Calculated properties

With HSE, we obtain for yttrium oxyhydroxide (YO(OH)) (space group P2_1/m) a calculated E_g^dir of 5.84 eV.

With r2SCAN+rVV10, we obtain for Zn2InAsTe2 (space group P3m1) a G of 26 GPa and an elastic modulus of 67 GPa.

With r²SCAN, we obtain for the (111) surface of LiLaCuAl (space group F-43m) a γ_surf of 0.99 J/m².

With r²SCAN, we obtain for Nb4Al4Si2C9 (space group P-3m1) a bulk elastic modulus of 232 GPa.

With r2SCAN+rVV10, we obtain for Ba4BiSe3 (space group Pm-3m) a G of 18 GPa and an elastic modulus of 47 GPa.

With HSE, we obtain for Al8V7O24(BO3)F (space group P1) (remark: the magnetic order is undecided) a largest site-resolved magnetic moment of 0.73 Bohr magnetons, a volume magnetization μ_0M of 0.16 T and an energy of the lowest non-ferromagnetic order relative to the ferromagnetic state of 0.0 meV per magnetic atom.

With r²SCAN, we obtain for the (010) surface of LaBeB3O7 (space group Pc) a γ_surf of 1.36 J/m².

Calculations on the (10-3) surface of scandium chromate (Sc2Cr3O12) (space group P-1) with r2SCAN+rVV10 yield a χ (semilocal DFT) of 5.88 eV and an ionisation energy I at the semilocal level of 8.51 eV.

Calculations on the (201) surface of MgTi3N4 (space group Cmmm) with r²SCAN (remark: on (201), C next to Ti, H to N) yield a r2SCAN energy of CH4 fragments coadsorbed on neighboring sites of 0.94 eV.

Calculations on CaPrPd6 (space group P4/mmm) with r²SCAN yield a ΔH_f of -0.64 eV atom⁻¹.

With DFT-LDA, we obtain for GeSe (space group Pnma) a magnetization M of 0.00 μ_B/atom.

With r2SCAN+rVV10, we obtain for K3SbSe3 (space group P2_13) a ΔH_f of -1.13 eV atom⁻¹.

With r²SCAN, we obtain for Zn2Sc3In5Sn2O18 (space group P3) a ΔH_f of -2.28 eV atom⁻¹.

Calculations on the (001) surface of V2Re (space group I4/mmm) with DFT-LDA yield a work function Φ of 4.19 eV.

With vdW-DF-cx, we obtain for TaSeBr (space group C2/m) a ρ of 8.18 g/cm^3, an E_hull (compound itself excluded from the hull) of 14 meV atom⁻¹ and a density of states at the Fermi level of 0.30 per eV per atom.

With HSE, we obtain for Er2OS2 (space group P2_1/c) (remark: 4f levels left out) a calculated VBM–CBM gap of 3.63 eV.

With r²SCAN, we obtain for the (100) surface of IrCd4 (space group Im-3m) a work function Φ of 3.78 eV.

With r2SCAN+rVV10, we obtain for the (114) surface of Na4Li3Ba8AgTe8F8 (space group P-42m) a γ_surf of 0.48 J/m².

Calculations on the (001) surface of Na8Th3ZrTe12 (space group C2) with r²SCAN yield a γ_surf of 0.33 J/m².

With HSE, we obtain for Li6InN3 (space group C2/m) a calculated VBM–CBM gap of 2.61 eV.

With r²SCAN, we obtain for Sc2Ni9Ir (space group P-6m2) a cell volume per atom of 13.0 Å^3/atom.

Calculations on Cd3(CO3)(SeO3)(OH)2 (space group Pnma) with r²SCAN yield a ρ of 5.19 g/cm^3, an E_hull (compound itself excluded from the hull) of -3 meV atom⁻¹ and an atomisation energy per atom of 3.98 eV atom⁻¹.

Calculations on Na3Be2ZnP3 (space group Cmcm) (start: r²SCAN) with GW (G0W0 from r2SCAN) yield a calculated VBM–CBM gap of 2.56 eV.

When MgTe (phase not stated) is measured, the band gap is 3.5 eV (approximate). Calculations on magnesium telluride (MgTe) (space group Pm-3n) with r²SCAN yield a calculated VBM–CBM gap of 2.77 eV.